{"formula": "rhombohedral RbHoSe₂ (rubidium holmium selenide)", "sg": "R-3m", "xc": "r²SCAN+rVV10", "bulk modulus B [GPa]": 43}
{"formula": "Mg3Zn2In2", "sg": "C2/m", "xc": "DFT-r2SCAN", "bulk modulus B [GPa]": 49}
{"formula": "rhombohedral Pd-Ga-Al compound Pd₄GaAl₃", "sg": "R-3m", "xc": "DFT-r2SCAN", "bulk modulus B [GPa]": 170}
{"formula": "cubic CaZn₃Sn₄O₁₂ (calcium zinc tin oxide)", "sg": "Im-3", "xc": "DFT-r2SCAN", "bulk modulus B [GPa]": 195}
{"formula": "MnFeSi2", "sg": "P4/mmm", "xc": "DFT-r2SCAN", "bulk modulus B [GPa]": 241}
{"formula": "tetragonal In-Sn-Bi compound InSn₂Bi", "sg": "I4/mmm", "xc": "r²SCAN+rVV10", "bulk modulus B [GPa]": 52}
{"formula": "monoclinic Y-Zn-Al compound Y₈ZnAl₂", "sg": "C2/m", "xc": "DFT-r2SCAN", "bulk modulus B [GPa]": 48}
{"formula": "monoclinic Pd-Cu compound Pd₅Cu", "sg": "C2/m", "xc": "DFT-r2SCAN", "bulk modulus B [GPa]": 180}
{"formula": "rhombohedral La-Mg-Zn compound La₃MgZn₄", "sg": "R-3m", "xc": "DFT-r2SCAN", "bulk modulus B [GPa]": 49}
{"formula": "YRu2RhC", "sg": "P4/mmm", "xc": "DFT-r2SCAN", "bulk modulus B [GPa]": 226}
{"formula": "KCa12Si4O18(SO4)2F", "sg": "R-3m", "xc": "DFT-r2SCAN", "bulk modulus B [GPa]": 93}
{"formula": "tetragonal Hf-Ag-Ga compound HfAgGa₂", "sg": "P4/mmm", "xc": "DFT-r2SCAN", "bulk modulus B [GPa]": 119}
{"formula": "rhombohedral SnGeTe₂", "sg": "R3m", "xc": "r²SCAN+rVV10", "bulk modulus B [GPa]": 27}
{"formula": "rhombohedral Y₆ZrO₁₂ (yttrium zirconium oxide)", "sg": "R-3", "xc": "DFT-r2SCAN", "bulk modulus B [GPa]": 159}
{"formula": "monoclinic Ca₂Co₂Sn₂C (calcium cobalt tin carbide)", "sg": "C2/m", "xc": "DFT-r2SCAN", "bulk modulus B [GPa]": 72}
{"formula": "cubic Sr₂CaMoO₆ (strontium calcium molybdenum oxide)", "sg": "Fm-3m", "xc": "DFT-r2SCAN", "bulk modulus B [GPa]": 127}